First-principles data

PET-OMAD-S (machine-learned potential) gives Ge₃Sn (P3̄m1, No. 164) a softest optical mode frequency at q = 0 (negative if unstable) of 28.03 cm⁻¹.